First-principles data

We ran PBE+D3 on neutral interstitial Cd in trigonal Cd₃SSeTe in P3m1, trigonal (36-atom simulation cell, with respect to the elemental phases) (remark: doubtful: it includes the strain energy of another functional's geometry) and found that its formation energy E_f is 1.18 eV.
We ran revPBE on neutral interstitial O in orthorhombic HfO₆Pb₂Ti in Pmm2, orthorhombic (30-atom simulation cell, with respect to the elemental phases) (remark: doubtful: it includes the strain energy of another functional's geometry) and found that its formation energy E_f is 1.35 eV.
When a neutral vacancy on the W sublattice in hexagonal MoS₂Te₂W in P-6m2, hexagonal (-0.75% biaxial strain in the (0001) plane of the ordered structure, 24-atom supercell, referenced to the pure elements) is calculated with MACE-MPA-0+D3(BJ) (machine-learned potential), the formation energy E_f is 3.92 eV.
We ran r²SCAN on a neutral O interstitial in Mo6SbS8 in R-3 (30-atom cell, from the pure elements) (remark: doubtful: it includes the strain energy of another functional's geometry) and found that its formation energy E_f is -0.29 eV.
When a neutral vacancy on the As sublattice (site 3 of 3) in orthorhombic ordered InP₀.₅As₀.₅ in Pmm2, orthorhombic (24-atom simulation cell, with respect to the elemental phases) is calculated with SevenNet-l3i5 (machine-learned potential), the formation energy E_f is 2.23 eV.
When a neutral Ti vacancy in a sheet of SnMgTiTe4 (28-atom cell, from the pure elements) is calculated with r²SCAN (remark: doubtful: it includes the strain energy of another functional's geometry), the formation energy E_f is 2.15 eV.
We ran PET-OMat-S (machine-learned potential) on a neutral vacancy on the In sublattice in orthorhombic ordered Sc₀.₅In₀.₅N in Pmmn, orthorhombic (32-atom simulation cell, with respect to the elemental phases) and found that its formation energy E_f is 4.01 eV.
When a neutral vacancy on the O sublattice (4-fold site) in orthorhombic ordered Sn₀.₅Si₀.₅O₂ in Cmmm, orthorhombic (24-atom supercell at +1.5% (010) epitaxial strain ({110} in tetragonal indexing), pure-element chemical potentials) is calculated with PBEsol, the formation energy E_f is 3.78 eV.
When a neutral vacancy on the S sublattice (site 3 of 3) in monoclinic ordered WSe₁.₂₅S₀.₇₅ in Cm, monoclinic (24-atom simulation cell, with respect to the elemental phases) is calculated with PBE+D3(BJ), the formation energy E_f is 3.73 eV.
When a neutral vacancy on the In sublattice in trigonal As₃BGaIn in P3m1, trigonal (24-atom simulation cell, with respect to the elemental phases) is calculated with PET-MAD-S 1.6 (machine-learned potential), the formation energy E_f is 2.18 eV.
When a neutral interstitial O atom in hexagonal zirconium trichloride in P6₃/mcm, hexagonal (Zr-rich limit, 24-atom supercell) is calculated with MACE-MPA-0 (machine-learned potential) (remark: doubtful: it includes the strain energy of another functional's geometry), the formation energy E_f is -2.72 eV.
We ran LDA on a neutral W-on-Nb antisite in hexagonal NbS₂Se₂W in P-6m2, hexagonal (24-atom simulation cell, with respect to the elemental phases) (remark: doubtful: it includes the strain energy of another functional's geometry) and found that its formation energy E_f is 0.71 eV.